Computed values

Compound, System, Method, Remark, a-axis length [Å], c-axis length [Å]
Mg-substituted wurtzite ZnO (33.3% cation-site substitution), "(0001) film, equibiaxial strain -1%, one SQS realization, cell contents Zn₃₂Mg₁₆O₄₈", DFT (r2SCAN), not checked against measurements, 3.215, 5.228